HSE06 hybrid DFT predicts that Si-substituted wurtzite GaN (cation-site fraction 18.8%) with compensating cation vacancies (cation-site fraction 6.25%) (fully relaxed, single Ga36Si9N48 SQS, single domain) (remark: not checked against measurements) has a piezoelectric constant e33 of 0.79 C/m², a piezoelectric constant e31 of -0.41 C/m², a piezoelectric constant e15 of -0.29 C/m² and a substrate-clamped piezoelectric coefficient (e31,f) of -0.60 C/m². r2SCAN meta-GGA predicts that Hf0.5Zr0.5O2 in the polar orthorhombic Pca2_1 phase (ε_biax = -3%, (101) film, one Hf16Zr16O64 SQS, monodomain, axes: 1 long, 3 along P (P = 0 in fluorite)) (remark: not checked against measurements) has a piezoelectric constant e33 of -1.90 C/m², a piezoelectric constant e31 of -1.80 C/m², a piezoelectric constant e32 of -2.32 C/m², a piezoelectric constant e15 of -0.33 C/m² and a piezoelectric constant e24 of 0.66 C/m². r2SCAN meta-GGA gives Hf0.5Zr0.5O2:(Mg,W) in the polar Pca2₁ phase, on 3.12% and 3.12% of cation sites respectively (mechanically free, single Hf15Zr15MgWO64 SQS, monodomain, long axis as 1, polarization as 3, sign of P taken from the fluorite reference) (remark: not checked against measurements) a piezoelectric constant e33 of -1.55 C/m², a piezoelectric constant e31 of -2.50 C/m², a piezoelectric constant e32 of -1.79 C/m², a piezoelectric constant e15 of -0.40 C/m² and a piezoelectric constant e24 of 0.64 C/m². HSE06 hybrid DFT predicts that wurtzite Al0.75Sc0.25N with La on 12.5% of the cation sites (stress-free, one quasi-random Al30Sc12La6N48 cell, single domain) (remark: not checked against measurements) has a piezoelectric constant e33 of 2.21 C/m², a piezoelectric constant e31 of -0.71 C/m², a piezoelectric constant e15 of -0.43 C/m² and a substrate-clamped piezoelectric coefficient (e31,f) of -1.88 C/m². DFT (PBEsol) gives polar o-HfO2 with 3.12% of the cations replaced by Sr and 1.56% of the O sites left vacant as compensation (ε_biax = +3%, (001) film, one Hf31SrO63 SQS, monodomain, axes: 1 long, 3 along P (P = 0 in fluorite)) (remark: not checked against measurements) a piezoelectric constant e33 of -2.83 C/m², a piezoelectric constant e31 of -4.87 C/m², a piezoelectric constant e32 of -2.77 C/m², a piezoelectric constant e15 of -0.89 C/m² and a piezoelectric constant e24 of 0.18 C/m². HSE06 hybrid DFT gives wurtzite ZnO with Li on 4.17% of the cation sites and Al on 4.17% of the cation sites (stress-free, one quasi-random Zn44Li2Al2O48 cell, single domain) (remark: not checked against measurements) a piezoelectric constant e33 of 1.14 C/m², a piezoelectric constant e31 of -0.56 C/m², a piezoelectric constant e15 of -0.42 C/m² and a substrate-clamped piezoelectric coefficient (e31,f) of -1.09 C/m². DFT-LDA predicts that polar o-phase (Pca21) Hf0.5Zr0.5O2 containing uncompensated O vacancies at a site concentration of 1.56% (mechanically free, single Hf16Zr16O63 SQS, monodomain, long axis as 1, polarization as 3, sign of P taken from the fluorite reference) (remark: not checked against measurements) has a piezoelectric constant e33 of -1.80 C/m², a piezoelectric constant e31 of -1.17 C/m², a piezoelectric constant e32 of -1.51 C/m², a piezoelectric constant e15 of -0.15 C/m² and a piezoelectric constant e24 of 0.74 C/m². HSE06 hybrid DFT gives polar o-HfO2 with 6.25% of the cations replaced by Gd and 1.56% of the O sites left vacant as compensation (mechanically free, single Hf30Gd2O63 SQS, monodomain, long axis as 1, polarization as 3, sign of P taken from the fluorite reference) (remark: not checked against measurements) a piezoelectric constant e33 of -1.27 C/m², a piezoelectric constant e31 of -1.70 C/m², a piezoelectric constant e32 of -1.39 C/m², a piezoelectric constant e15 of -0.29 C/m² and a piezoelectric constant e24 of 0.51 C/m². DFT (PBEsol) gives germanium-doped Hf0.5Zr0.5O2 in the polar Pca2_1 phase, Ge on 6.25% of cation sites (ε_biax = 0%, (001) film, one Hf15Zr15Ge2O64 SQS, monodomain, axes: 1 long, 3 along P (P = 0 in fluorite)) (remark: not checked against measurements) a piezoelectric constant e33 of -1.66 C/m², a piezoelectric constant e31 of -2.30 C/m², a piezoelectric constant e32 of -1.79 C/m², a piezoelectric constant e15 of -0.42 C/m² and a piezoelectric constant e24 of 0.81 C/m². r2SCAN meta-GGA gives Li and Hf co-doped wurtzite GaN (4.17% and 8.33% of cation sites, respectively) (fully relaxed, single Ga42Hf4Li2N48 SQS, single domain) (remark: not checked against measurements) a piezoelectric constant e33 of 0.95 C/m², a piezoelectric constant e31 of -0.42 C/m², a piezoelectric constant e15 of -0.26 C/m² and a substrate-clamped piezoelectric coefficient (e31,f) of -0.71 C/m². r2SCAN+rVV10 predicts that polar orthorhombic (Pca21) ZrO2 with Yb on 6.25% of the cation sites and compensating vacancies on 1.56% of the O sites (stress-free, one quasi-random Zr30Yb2O63 cell, single domain, axis 1 the long one and 3 along the polarization as counted from fluorite) (remark: not checked against measurements) has a piezoelectric constant e33 of -1.45 C/m², a piezoelectric constant e31 of -1.23 C/m², a piezoelectric constant e32 of -1.75 C/m², a piezoelectric constant e15 of -0.17 C/m² and a piezoelectric constant e24 of 0.71 C/m². r2SCAN+rVV10 predicts that wurtzite Al0.75Sc0.25N with La on 8.33% of the cation sites (stress-free, one quasi-random Al32Sc12La4N48 cell, single domain) (remark: not checked against measurements) has a piezoelectric constant e33 of 2.26 C/m², a piezoelectric constant e31 of -0.65 C/m², a piezoelectric constant e15 of -0.44 C/m² and a substrate-clamped piezoelectric coefficient (e31,f) of -1.79 C/m². DFT (PBEsol) gives wurtzite AlN with oxygen substituted on 6.25% of anion sites and a compensating cation-vacancy concentration of 2.08% of cation sites ((0001) film at -2% biaxial strain, Al47N45O3 cell, single domain) (remark: not checked against measurements) a piezoelectric constant e33 of 1.20 C/m², a piezoelectric constant e31 of -0.78 C/m², a piezoelectric constant e15 of -0.48 C/m² and a substrate-clamped piezoelectric coefficient (e31,f) of -1.10 C/m². DFT-LDA gives Ca and Hf co-doped wurtzite AlN (16.7% and 16.7% of cation sites, respectively) ((0001) film, -2% epitaxial strain, one Al32Ca8Hf8N48 SQS supercell, single-domain state) (remark: not checked against measurements) a piezoelectric constant e33 of 1.47 C/m², a piezoelectric constant e31 of -0.85 C/m², a piezoelectric constant e15 of -0.51 C/m² and a substrate-clamped piezoelectric coefficient (e31,f) of -1.58 C/m². r2SCAN+rVV10 predicts that lanthanum- and gadolinium-doped Pca2_1 Hf0.5Zr0.5O2 with the two dopants on 3.12% and 3.12% of the cation sites respectively and 1.56% of the O sites vacant for charge compensation (mechanically free, single Hf15Zr15LaGdO63 SQS, monodomain, long axis as 1, polarization as 3, sign of P taken from the fluorite reference) (remark: not checked against measurements) has a piezoelectric constant e33 of -1.61 C/m², a piezoelectric constant e31 of -1.44 C/m², a piezoelectric constant e32 of -1.77 C/m², a piezoelectric constant e15 of -0.21 C/m² and a piezoelectric constant e24 of 0.64 C/m². r2SCAN meta-GGA predicts that polar orthorhombic (Pca21) Hf0.5Zr0.5O2 with Ca on 6.25% of the cation sites and compensating vacancies on 3.12% of the O sites ((001) film at +2% biaxial strain, one quasi-random Hf15Zr15Ca2O62 cell, single domain, axis 1 the long one and 3 along the polarization as counted from fluorite) (remark: not checked against measurements) has a piezoelectric constant e33 of -1.67 C/m², a piezoelectric constant e31 of -2.76 C/m², a piezoelectric constant e32 of -1.93 C/m², a piezoelectric constant e15 of -0.56 C/m² and a piezoelectric constant e24 of 0.36 C/m². DFT-LDA predicts that polar o-ZrO2 with 6.25% of the cations replaced by Sc and 1.56% of the O sites left vacant as compensation (ε_biax = +3%, (111) film, one Zr30Sc2O63 SQS, monodomain, axes: 1 long, 3 along P (P = 0 in fluorite)) (remark: not checked against measurements) has a piezoelectric constant e33 of -1.98 C/m², a piezoelectric constant e31 of -1.53 C/m², a piezoelectric constant e32 of -2.81 C/m², a piezoelectric constant e15 of -0.10 C/m² and a piezoelectric constant e24 of 1.46 C/m². r2SCAN+rVV10 predicts that wurtzite-structure ZnO with 58.3% of its cation sites occupied by Mg (fully relaxed, single Mg28Zn20O48 SQS, single domain) (remark: not checked against measurements) has a piezoelectric constant e33 of 1.60 C/m², a piezoelectric constant e31 of -0.67 C/m², a piezoelectric constant e15 of -0.45 C/m² and a substrate-clamped piezoelectric coefficient (e31,f) of -1.64 C/m². DFT-LDA gives polar o-Hf0.5Zr0.5O2 with 3.12% of the cations replaced by Sr and 1.56% of the O sites left vacant as compensation (ε_biax = -2%, (111) film, one Zr16Hf15SrO63 SQS, monodomain, axes: 1 long, 3 along P (P = 0 in fluorite)) (remark: not checked against measurements) a piezoelectric constant e33 of -2.31 C/m², a piezoelectric constant e31 of -0.92 C/m², a piezoelectric constant e32 of -1.90 C/m², a piezoelectric constant e15 of -0.08 C/m² and a piezoelectric constant e24 of 0.71 C/m². r2SCAN+rVV10 predicts that lanthanum- and yttrium-doped Pca2_1 ZrO2 with the two dopants on 6.25% and 6.25% of the cation sites respectively and 3.12% of the O sites vacant for charge compensation (mechanically free, single Zr28La2Y2O62 SQS, monodomain, long axis as 1, polarization as 3, sign of P taken from the fluorite reference) (remark: not checked against measurements; the polar phase is strongly distorted; functionals disagree widely) has a piezoelectric constant e33 of -0.18 C/m². DFT-LDA gives wurtzite-structure GaN with 16.7% of its cation sites occupied by Gd ((0001) film, -3% epitaxial strain, one Ga40Gd8N48 SQS supercell, single-domain state) (remark: not checked against measurements) a piezoelectric constant e33 of 0.57 C/m², a piezoelectric constant e31 of -0.70 C/m², a piezoelectric constant e15 of -0.58 C/m² and a substrate-clamped piezoelectric coefficient (e31,f) of -0.92 C/m². r2SCAN+rVV10 predicts that w-AlN:Sc with Sc at 41.7% of cation sites, filling adjacent (0001) cation layers successively (fully relaxed Al28Sc20N48 supercell, single-domain) has a piezoelectric constant e33 of 1.72 C/m², a piezoelectric constant e31 of -0.53 C/m², a piezoelectric constant e15 of -0.34 C/m² and a substrate-clamped piezoelectric coefficient (e31,f) of -1.47 C/m². r2SCAN meta-GGA predicts that wurtzite-structure Al0.75Sc0.25N with 16.7% of its cation sites occupied by Ga ((0001) film, -1% epitaxial strain, one Al28Sc12Ga8N48 SQS supercell, single-domain state) (remark: not checked against measurements) has a piezoelectric constant e33 of 1.66 C/m², a piezoelectric constant e31 of -0.68 C/m², a piezoelectric constant e15 of -0.33 C/m² and a substrate-clamped piezoelectric coefficient (e31,f) of -1.42 C/m². DFT-LDA gives wurtzite GaN with Ca on 8.33% of the cation sites and Zr on 8.33% of the cation sites (stress-free, one quasi-random Ga40Ca4Zr4N48 cell, single domain) (remark: not checked against measurements) a piezoelectric constant e33 of 1.20 C/m², a piezoelectric constant e31 of -0.51 C/m², a piezoelectric constant e15 of -0.35 C/m² and a substrate-clamped piezoelectric coefficient (e31,f) of -0.97 C/m². r2SCAN meta-GGA gives Hf-substituted wurtzite AlN (cation-site fraction 6.25%) with compensating cation vacancies (cation-site fraction 2.08%) ((0001) film, 0% epitaxial strain, one Al44Hf3N48 SQS supercell, single-domain state) (remark: not checked against measurements) a piezoelectric constant e33 of 1.65 C/m², a piezoelectric constant e31 of -0.55 C/m², a piezoelectric constant e15 of -0.31 C/m² and a substrate-clamped piezoelectric coefficient (e31,f) of -1.09 C/m². DFT-LDA gives wurtzite-structure Al0.67Sc0.33N with 8.33% of its cation sites occupied by Y ((0001) film, 0% epitaxial strain, one Al28Sc16Y4N48 SQS supercell, single-domain state) (remark: not checked against measurements) a piezoelectric constant e33 of 2.94 C/m², a piezoelectric constant e31 of -0.82 C/m², a piezoelectric constant e15 of -0.29 C/m² and a substrate-clamped piezoelectric coefficient (e31,f) of -3.16 C/m². r2SCAN+rVV10 gives polar o-phase (Pca21) Hf0.5Zr0.5O2 containing uncompensated O vacancies at a site concentration of 6.25% (mechanically free, single Hf16Zr16O60 SQS, monodomain, long axis as 1, polarization as 3, sign of P taken from the fluorite reference) (remark: not checked against measurements) a piezoelectric constant e33 of -2.21 C/m², a piezoelectric constant e31 of -1.30 C/m², a piezoelectric constant e32 of -1.55 C/m², a piezoelectric constant e15 of -0.19 C/m² and a piezoelectric constant e24 of 0.66 C/m². r2SCAN+rVV10 predicts that wurtzite-structure ZnO with 8.33% of its cation sites occupied by Be ((0001) film, +2% epitaxial strain, one Zn44Be4O48 SQS supercell, single-domain state) (remark: not checked against measurements) has a piezoelectric constant e33 of 1.60 C/m², a piezoelectric constant e31 of -0.50 C/m², a piezoelectric constant e15 of -0.42 C/m² and a substrate-clamped piezoelectric coefficient (e31,f) of -1.41 C/m². DFT-LDA gives Zn and Si co-doped wurtzite Al0.75Sc0.25N (8.33% and 8.33% of cation sites, respectively) (fully relaxed, single Al28Sc12Si4Zn4N48 SQS, single domain) (remark: not checked against measurements) a piezoelectric constant e33 of 2.36 C/m², a piezoelectric constant e31 of -0.75 C/m², a piezoelectric constant e15 of -0.33 C/m² and a substrate-clamped piezoelectric coefficient (e31,f) of -2.06 C/m². r2SCAN+rVV10 predicts that polar orthorhombic (Pca21) ZrO2 with In on 6.25% of the cation sites and compensating vacancies on 1.56% of the O sites ((001) film at 0% biaxial strain, one quasi-random Zr30In2O63 cell, single domain, axis 1 the long one and 3 along the polarization as counted from fluorite) (remark: not checked against measurements) has a piezoelectric constant e33 of -1.36 C/m², a piezoelectric constant e31 of -1.42 C/m², a piezoelectric constant e32 of -1.61 C/m², a piezoelectric constant e15 of -0.15 C/m² and a piezoelectric constant e24 of 0.70 C/m². HSE06 hybrid DFT gives wurtzite-structure Al0.67Sc0.33N with 8.33% of its cation sites occupied by Y (fully relaxed, single Al28Sc16Y4N48 SQS, single domain) (remark: not checked against measurements) a piezoelectric constant e33 of 2.62 C/m², a piezoelectric constant e31 of -0.73 C/m², a piezoelectric constant e15 of -0.26 C/m² and a substrate-clamped piezoelectric coefficient (e31,f) of -2.52 C/m². r2SCAN+rVV10 gives wurtzite-structure AlN with 25% of its cation sites occupied by Lu (fully relaxed, single Al36Lu12N48 SQS, single domain) (remark: not checked against measurements) a piezoelectric constant e33 of 2.01 C/m², a piezoelectric constant e31 of -0.72 C/m², a piezoelectric constant e15 of -0.32 C/m² and a substrate-clamped piezoelectric coefficient (e31,f) of -1.68 C/m².